DFT results

Formula; Space group; System; Functional; Remark; E_vac − E_VBM [eV]
Mg4Te3Se; I-42m; (102) surface; r2SCAN+rVV10; -; 6.08
Al3DyC3; Pbca; (010)-oriented surface; r2SCAN+rVV10; 4f levels left out; 4.02
Ba2PdC4; I4/mmm; (110) surface; r²SCAN; -; 3.62
Ag2SiSe3; Cmc21; (100) surface; r2SCAN+rVV10; -; 5.71